{"formula": "the gas-phase reaction HF + cyclo[CH2SiH2CH2SiH2] → CH3SiH2CH2SiH2F", "case": "second reactant: a molecular model of a carbosilane ring of two Si; surface modeled: a low-k organosilicate", "xc": "ωB97X-D3(BJ)", "Hirshfeld partial charge on Si at the reaction center of the product [e]": 0.42}
{"formula": "single gold atom adsorbed on a suspended SnO monolayer", "xc": "hybrid DFT (HSE06)", "remark": "such sites, shapes and spins missed their lab check", "net spin polarization N_↑ − N_↓ in the +2 charge state [μB]": 1, "nearest-neighbour Au–Sn distance in charge state +2 [angstrom]": 2.76, "vertical height of Au above the outermost atomic layer of the monolayer, charge state +2 [angstrom]": 1.21, "Bader charge of the Au atom in charge state +2 [e]": -0.37, "net spin polarization N_↑ − N_↓ in the +1 charge state [μB]": 0.0, "nearest-neighbour Au–Sn distance in charge state +1 [angstrom]": 2.62}
{"formula": "SiH2I* → SiHI* + H* on the Si-terminated Mo5Si3(110) surface", "xc": "RPBE//rev-vdW-DF2", "activation barrier relative to the adsorbed reactant [eV]": 0.74}
{"formula": "gas-phase dissociative electron attachment e⁻ + SiMe2(OMe) → SiMe2⁻ + OCH3", "xc": "r²SCAN-D4//ωB97X-D3(BJ)", "remark": "not checked against measurements", "thermodynamic energy threshold E_thr at 0 K [eV]": 3.19}
{"formula": "H on O's site in a stack of monoclinic HfO2(001) between TaN(001) electrodes", "case": "2.3 Å from the electrode's outer plane at interface 1, at a site bonded to 2 Hf + 1 Ta, 7.5×10¹³ per cm²", "xc": "hybrid DFT (HSE06)", "remark": "one site in one model; the defect moves or rebonds away from this site; includes a wider rearrangement of the stack; another form of the defect shifts it differently; only its sign was checked against measurements", "change in n-type Schottky barrier height, ΔSBH_n (positive with rising EWF) [eV]": -0.23}
{"formula": "amorphous indium gallium zinc oxide with an atomic ratio of In:Ga:Zn = 2:1:1", "case": "In atom (with a share of the trapped electrons; neighbours O at 2.12, 2.20, 2.27, 2.31 and 2.48 Å; nearest metal In at 2.91 Å; 4.33 Å from the defect) at interstitial H (charge -1; as a hydroxyl; nearest metals Zn at 2.1 Å, Zn at 2.3 Å, Ga at 2.3 Å, In at 2.7 Å and In at 3.0 Å)", "xc": "LAK ΔSCF on r²SCAN geometries", "remark": "not checked against measurements; a learned potential made the glass; it may ionize in a larger cell; metals trap two of the electrons, and in HSE06 such forms are almost never as stable as charge +1; without the cell's charged background, about 0.2 eV higher per unit of positive charge", "indium 3d core-level binding energy minus its mean value in the film without defects [eV]": -1.00}
{"formula": "N_O defect in a-In-Ga-Zn-O with a cation ratio of In:Ga:Zn = 1:3:2", "case": "at an O site originally bonded to Ga at 1.85 Å, Ga at 1.87 Å, Ga at 1.89 Å", "xc": "DD-PBE0", "remark": "a learned potential made the glass; not checked against measurements, and a related check on crystals missed; one site in one model", "trap depth Ec − Et (+1/-1) [eV]": 1.87, "trap level Et − Ev (+1/-1) [eV]": 1.99}
{"formula": "H* + Ti(C2H5)(CH3)Cl2* → C2H6* + Ti(CH3)Cl2* on Al-terminated Al3Ti(110)", "xc": "RPBE//rev-vdW-DF2", "remark": "this method puts whole depositions too far uphill", "reaction energy with each species adsorbed separately [eV]": -0.82}
{"formula": "intermediate of the gas-phase silylation RuCp2 + SiH4 → Ru(SiH3)Cp + CpH", "case": "singlet, whose only reacting bonds are the old Ru-C and the new Ru-Si", "xc": "ωB97M-V//ωB97X-D3(BJ)", "remark": "not checked against measurements", "ΔH_298 with respect to the isolated reactants [kJ mol⁻¹]": 111.9}
{"formula": "CH3-precovered Mo(110) (7.1 CH3 per nm²) with adsorbed CH2", "case": "1.12 nm² cell", "xc": "rev-vdW-DF2", "remark": "the layer rearranges into a higher form than its reference, and a lower one may exist", "minimum adsorbate–surface C–Mo distance [angstrom]": 2.19, "minimum adsorbate–surface H–Mo distance [angstrom]": 1.94, "longest carbon-hydrogen bond length in the adsorbate [angstrom]": 1.17}
{"formula": "gaseous Si(iPr)Cl2", "case": "name: dichloro(isopropyl)silicon", "xc": "B2GP-PLYP-D3(BJ)//ωB97X-D3(BJ)", "adiabatic electron affinity Eea [eV]": 2.16}
{"formula": "scandium-doped wurtzite AlN (4.17% of cation sites)", "case": "stress-free, one quasi-random Al46Sc2N48 cell, uniform polarization reversal through the layered hexagonal structure", "xc": "r²SCAN+rVV10", "spontaneous polarisation along c, taken as half the switched charge [μC/cm2]": 132.4, "anion switching displacement relative to the cations (mean) [angstrom]": 1.170, "path-averaged dynamical charge of the anion [e]": -2.97}
{"formula": "neutral Ga atom interacting with a neutral Lu atom in vacuum", "case": "lowest electronic state found, the interaction energy over the bare nuclei's repulsion", "xc": "scalar-relativistic r²SCAN", "remark": "not checked against measurements", "screening function φ(0.8 Å)": 0.0110, "screening function φ(0.9 Å)": 0.00749, "screening function φ(1 Å)": 0.00519, "screening function φ(1.1 Å)": 0.00362, "screening function φ(1.2 Å)": 0.00253, "screening function φ(1.3 Å)": 0.00178}
{"formula": "fcc Cu asymmetric Σ75 grain boundary (3 -4 0)/(2 -11 10) (52.2°) with interstitial H", "case": "site ranked 107 of 151 from the most stable by a learned potential, 1.04 solute atoms per nm²", "xc": "PBEsol + Landauer transport", "remark": "the same calculation in r2SCAN missed its lab check on pure metals' clean boundaries; may depend on the cell's size", "segregation-induced change in GB specific resistance [fΩ m²]": 0.013, "RA product [fΩ m²]": 0.208, "R̄ [%]": 19.6, "Landauer–Büttiker conductance per unit area [×10¹⁵ S/m²]": 0.9404}
{"formula": "β-Ga2O3", "sg": "C2/m", "case": "As substituting for O, on the O site with 4 Ga neighbours at a mean 2.01 Å, net spin 0 μB at charge +5 and 1 μB at charge +4", "xc": "hybrid DFT (HSE06)", "remark": "it has rearranged away from the named sites; the same atoms are lower as another defect; one charge is never the lowest (negative U); an unsure charge correction; the carrier changes its orbital on the way; from an extrapolated curve; such barriers missed their lab check, and real ones can be far lower", "classical electron-capture energy barrier from the crossing of the configuration-coordinate curves, initial charge +5 [eV]": 0.00, "Marcus activation energy for electron capture by the defect in charge state +5 [eV]": 0.00}
{"formula": "iPrOH adsorbed on amorphous SiO2 with 2.1 OSiMe3 and 2.1 OH per nm²", "case": "coverage 0.69 per nm², intact", "xc": "rev-vdW-DF2//r²SCAN+rVV10", "remark": "not checked against measurements; distant slab atoms move, so it may depend on the cell's size; one small patch, and a learned potential made the glass; the surface is metastable, as it has a lower form", "E_slab+ads − E_slab − E_ads,free [eV]": -0.76}
{"formula": "aqueous Ge–S oxidation reaction between Br2 and the GeH2(OH)–SGeH3 molecular cluster model of GeS2", "case": "3 further explicit waters, etchant at 1 mol/L, multistep oxidation", "xc": "PBE0-D3(BJ)/SMD//B3LYP-D4", "remark": "this method missed its lab check", "Gibbs free energy of the reactant complex relative to the separated reactants at 25 °C [kJ mol⁻¹]": 26.3, "free energy of INT1 (bond still intact) relative to isolated reactants at 25 °C [kJ mol⁻¹]": -5.5, "G(INT2) − G(separated reactants) at 25 °C (bond broken, new group on the center) [kJ mol⁻¹]": -31.6, "Gibbs free energy of intermediate 3 (bond cleaved, new group on the central atom) relative to the separated reactants at 25 °C [kJ mol⁻¹]": -31.2, "ΔG(separated reactants → product complex) at 25 °C [kJ mol⁻¹]": -43.5}
{"formula": "gas-phase reaction TaCl4(NC4H8)⁻ → TaCl3(NC4H8)⁻ + Cl", "case": "ligand: pyrrolidino", "xc": "ωB97M-V//ωB97X-D3(BJ)", "remark": "not checked against measurements; a ground state's spin is unsure", "reaction energy for dissociation at 0 K [eV]": 4.81}
{"formula": "complex of substitutional iron on the titanium site and one oxygen vacancy at a (100) 180° domain wall in tetragonal PbTiO3", "case": "with a and b clamped to SrTiO3, charge +1, defect at (0.5, 0.5, 0.5) and (0.5, 0.5, 0) of the non-polar parent's cell, one defect per 65 Å² of wall, wall moving held flat", "xc": "r²SCAN+rVV10", "remark": "not checked against measurements; the defect partly reverses its neighbours; uncorrected for its images' field, which can attract the wall", "barrier to the wall stepping through the defect in the more favorable direction [eV]": 0.188, "Eb (wall step through the defect, harder direction) [eV]": 0.190, "overall energy barrier for the domain wall to pass the defect, easier direction [eV]": 0.493, "ΔE_barrier for the DW to pass the defect, overall, harder direction [eV]": 0.605}
{"formula": "Sb interstitial in a-Al2O3", "case": "charge 0, mean over cells' lowest sites", "xc": "DD-PBE0 on r²SCAN geometries", "remark": "not checked against measurements; a learned potential made the glass", "formation energy with μ_Sb set to the energy of an isolated Sb atom [eV]": 1.06}
{"formula": "cristobalite-like GeSe2", "sg": "I-42d", "case": "In substituting for Ge", "xc": "hybrid DFT (HSE06)", "remark": "a lower state may be missing; a charge may not be stable; not checked against measurements", "full width at half maximum of the emission band at 300 K for electron capture at charge 0 [eV]": 0.29}
{"formula": "gas-phase reaction ZrH4 + NH3 → ZrH3(NH2) + H2", "xc": "r²SCAN-D4//PBE0-D3(BJ)", "remark": "not checked against measurements; the reactants first form a complex; the barrier from the reactants' complex may be much higher", "enthalpy of activation, ΔH‡, at T = 298 K for a single step, with separated reactants as the zero of enthalpy [kJ mol⁻¹]": -44.6}
{"formula": "bond scission of adsorbed RhCl2 that gives RhCl* and Cl* on rhodium (211)", "xc": "harmonic transition-state theory on RPBE//rev-vdW-DF2", "lg(k_fwd/s⁻¹) at 200 °C": 11.3, "lg(k_fwd/s⁻¹) at 300 °C": 11.5, "lg(k_fwd/s⁻¹) at 400 °C": 11.6, "log10 of the backward rate constant in site⁻¹ s⁻¹ at 300 °C and unit coverages": 7.1}
{"formula": "ion-pair production in the gas phase (e + WF4(OH) → WF4⁺ + OH⁻ + e)", "xc": "PBE0-D3(BJ)//ωB97X-D3(BJ)", "remark": "not checked against measurements", "thermodynamic energy threshold E_thr at 0 K [eV]": 11.27}
{"formula": "La+Ta co-substituted ZrO2 with the tetragonal P42/nmc structure (cation-site fractions: 6.25% La, 6.25% Ta)", "case": "clamped to the polar phase's (001) plane at +2% biaxial strain, in its own lowest orientation, one quasi-random Zr28La2Ta2O64 cell", "xc": "HSE06 on r²SCAN+rVV10 geometries", "remark": "not checked against measurements; the tetragonal cell is distorted, and is tetragonal only on average", "calculated energy gap (counting any defect levels) [eV]": 5.53}
{"formula": "gaseous NiF3", "case": "name: nickel trifluoride", "xc": "ωB97X-D3(BJ)", "zero point energy (ZPE) [eV]": 0.150}
{"formula": "dangling bond of Ge3≡Ge• type near the Ge(001)/GeO2 interface", "case": "0.8 Å into the Ge from interface 1", "xc": "hybrid DFT (HSE06)", "remark": "one site in one model", "total spin magnetization in charge state 0 [μB]": 1, "shortest interatomic distance from the Ge atom to a bonded neighbor, Ge, charge state 0 [angstrom]": 2.418, "q_IAO(Ge), charge state 0 [e]": 0.02, "maximum Hirshfeld spin moment on a single atom (Ge), charge state 0 [μB]": 0.51}
{"formula": "gas-phase dissociative electron attachment e⁻ + AlCl2(NHMe) → AlCl2 + NHMe⁻", "xc": "r²SCAN-D4//ωB97X-D3(BJ)", "remark": "not checked against measurements", "thermodynamic energy threshold E_thr at 0 K [eV]": 3.72}
{"formula": "ilmenite-type AgBiO3", "case": "r2SCAN structure", "xc": "r²SCAN with spin–orbit coupling", "remark": "its Fermi surface is small, so slight doping could change this greatly", "mean Fermi velocity vF [×10⁵ m/s]": 2.34}
{"formula": "OSiO adsorbed on Al/Rh-terminated RhAl(110)", "xc": "rev-vdW-DF2", "remark": "this method missed its lab check", "E_form (ref. H2O(g), SiH4(g), H2(g)) [eV]": -2.47}
{"formula": "LiC6", "sg": "P6/mmm", "case": "r2SCAN structure", "xc": "PBEsol + Boltzmann transport with a constant mean free path", "remark": "the same calculation in r2SCAN missed its lab check; so anisotropic that a polycrystal's value can lie far from the mean", "single-band carrier concentration at 295 K from the absolute value of the mean RH [×10²² cm⁻³]": 2.45, "Hall mobility μH at 295 K per nanometer of mean free path [cm²/(V s)]": 2.02}
{"formula": "gaseous PtBr2⁺", "case": "doublet, cation of: platinum dibromide", "xc": "r²SCAN-D4//ωB97X-D3(BJ)", "remark": "a ground state's spin is unsure", "quartet–doublet electronic energy gap (EQ − ED) [eV]": -0.05}